Boltzmann equation in the hybrid HSE06 gives monoclinic ordered AgInTe₀.₅S₁.₅ [C2, no. 5] (temperature: 300) an orientationally averaged κ_ph at room temperature from the BTE with HSE06 force constants of 1.24 W/m·K, a phonon thermal conductivity κ_ph in the direction where it is lowest, from the Boltzmann equation with HSE06 at room temperature of 1.08 W/m·K, a max/min LTC anisotropy at room temperature (DFT-HSE06 + BTE) of 1.29, a mean relative phonon linewidth at room temperature (BTE, HSE06) of 3.53 % and a relative weight of the Wigner coherence term in κ_lat at room temperature (BTE with the HSE06 hybrid functional) of 6.99 %. r2SCAN meta-GGA predicts that the orthorhombic HfIrZn(011) surface [Cmcm, no. 63] has an E_vac − E_F of 3.88 eV. r2SCAN meta-GGA gives BaTa7O9 [P4/mmm] a theoretical density of 11.80 g/cm^3, an energy above the convex hull of competing phases of 29 meV per atom, a cohesion energy of 7.40 eV atom⁻¹ and a DOS(E_F) of 0.16 per eV per atom. r2SCAN meta-GGA gives the (110) surface of Zr3Al2N [P4132] an E_surf of 1.89 J/m2. r2SCAN meta-GGA predicts that monoclinic magnesium aluminate (MgAl₂O₄) [P2₁/m, no. 11] has a formation enthalpy of -3.15 eV atom⁻¹. In the lab, MgAl2O4 (spinel, Fd-3m) shows a formation enthalpy of -2288 kJ/mol, or -3.3877 eV/atom (298 K). r2SCAN meta-GGA gives monoclinic BaP₂ [P2₁/c, no. 14] a formation enthalpy of -1.00 eV atom⁻¹. Boltzmann equation in r2SCAN+rVV10, with Zn's mass set to 115 predicts that tetragonal ZnIn₂SnP₄ [I4̄2m, no. 121] (temperature: 300, mass of: Zn, mass: 115.0) has a κ_l,avg (300 K, BTE, r2SCAN, mass of one element modified) of 31.99 W/m·K, a lattice thermal conductivity along the most conductive direction at room temperature (BTE, r2SCAN, atomic mass of one element changed) of 32.01 W/m·K, a lattice thermal conductivity along the least conductive direction at room temperature (BTE, r2SCAN, one element's atomic mass modified) of 31.95 W/m·K, a r2SCAN-BTE phonon thermal conductivity anisotropy factor (highest/lowest direction) at room temperature after changing the atomic mass of one element of 1.00, an isotopically pure average lattice thermal conductivity at room temperature (r2SCAN, BTE, one element's mass changed) of 34.14 W/m·K and an average frequency-normalised phonon broadening at room temperature from Boltzmann transport in r2SCAN with a modified mass for one element of 0.35 %. r2SCAN meta-GGA gives beta-Y2Si2O7 [C2/m] a largest principal value of the r2SCAN BTE lattice thermal conductivity tensor at room temperature of 10.79 W/m·K. HSE06 hybrid DFT gives monoclinic ordered ZnSnAs₀.₅P₁.₅ [C2, no. 5] a theoretical smallest valence-to-conduction band separation at the same k-point of 1.40 eV, a theoretical density of 4.75 g/cm^3 and an energy above the convex hull of competing phases of 3 meV per atom. Meep, on r2SCAN predicts that HoFe2B2 [I4/mmm] has a WGP extinction ratio at 365 nm of 28.1 dB and a pass-axis transmittance of the wire grid at 365 nm of 65 %. DFT (PBEsol) gives the (10-10) surface of beta-Nb2N [P-31m] an E_vac − E_F of 3.40 eV. B3LYP gives cubic ordered CdTe₀.₂₅Se₀.₇₅ [P4̄3m, no. 215] an electronic contribution to the dielectric constant of 6.74, a min ω_opt(Γ) of 45 1/cm and a max. Gamma-point phonon frequency (incl. LO/TO splitting) of 186 1/cm. HSE06 hybrid DFT predicts that antiperovskite lithium oxybromide has a theoretical smallest valence-to-conduction band separation at the same k-point of 5.88 eV. r2SCAN+rVV10 gives orthorhombic K₂CuAs [Cmcm, no. 63] a cell volume per atom of 27.1 Å3/atom. DFT (PBEsol) predicts that tetragonal lutetium arsenate (LuAsO₄) [I4₁/amd, no. 141] (temperature: 300) has a κ_L along the c axis at room temperature from the phonon BTE with PBEsol of 11.13 W/m·K. r2SCAN meta-GGA gives the (213) surface of Ni2MnGa [I4/mmm] an E_surf of 1.92 J/m2. ensemble Monte Carlo (on r2SCAN's valleys corrected by HSE06, with an input set by hand) gives rhombohedral Ba₂HgO₃ [R3̄m, no. 166] (bands: hse06, direction: fastest, kelvin: 600, field: 100, length: 50, deformation: 0.5) (remark: with an input chosen by hand) a v_drift (electrons, F = 100 kV/cm, T = 600 K) of 0.04 10⁷ cm/s, an average carrier energy for electrons at 600 K under a 100 kV/cm applied field of 0.092 eV, an average electron velocity over the first 50 nm at 100 kV/cm and 600 K of 0.04 10⁷ cm/s and a Monte Carlo electron mobility along the field at 600 K of 4 cm² V⁻¹ s⁻¹. HSE06 hybrid DFT predicts that tetragonal Ca₂BeN₂ [I4/mmm, no. 139] has a largest principal value of the lattice thermal conductivity tensor at room temperature (HSE06, phonon BTE) of 15.58 W/m·K. r2SCAN meta-GGA gives the (01-13) surface of Zr6Tc5Au [P-3m1] an E_surf of 2.29 J/m2. r2SCAN meta-GGA gives tetragonal Ag₂BeSnS₄ [I4̄2m, no. 121] an electronic dielectric permittivity ε_el (r2SCAN meta-GGA) of 6.65. Boltzmann transport with scattering in proportion to the density of states (r2SCAN's bands fitted to HSE06's, with spin-orbit coupling) gives rhombohedral MgSb₂Te₄ [R3̄m, no. 166] (temperature: 900, bands: hse06) an undoped Seebeck coefficient at 900 K (scattering rate proportional to the DOS) of 6 uV/K. HSE06 hybrid DFT gives tetragonal Cu₂BeGeTe₄ [I4̄, no. 82] a theoretical band gap of 0.67 eV. r2SCAN meta-GGA predicts that Y3SbO7 [Cmcm] has a formation enthalpy of -3.25 eV atom⁻¹. r2SCAN, harmonic predicts that cubic HfNb₃C₄ [Pm3̄m, no. 221] has an upper limit of the r2SCAN phonon spectrum of 728 1/cm, a lowest r2SCAN vibrational frequency among modes that double the unit cell (negative for an imaginary mode) of 32 1/cm, an upper bound over lower bound of the lowest forbidden phonon frequency range (DFT-r2SCAN, 1 if there is none) of 2.05 and a volumetric heat capacity at 298 K in the harmonic approximation (r2SCAN) of 2.683 MJ/(m³·K).